First-principles data

We ran r²SCAN on an In atom (bonded to 6 O; 3.94 Å from the defect) at an O vacancy holding one H (charge +1; as H on metal; the missing O was bonded to 2 In and 2 Zn; nearest metals Zn at 1.9 Å, In at 2.0 Å, In at 2.4 Å, Zn at 2.5 Å and Zn at 3.8 Å) in amorphous InGaZnO4 (remark: not checked against measurements; a learned potential made the glass; without the cell's charged background, about 0.2 eV higher per unit of positive charge; with the core hole its sign may differ) and found that its In 1s binding energy shift without final-state effects, relative to the In average in the defect-free film is 0.15 eV and its initial-state In 1s core-level binding energy shift relative to the same atom in the defect-free structure is 0.12 eV.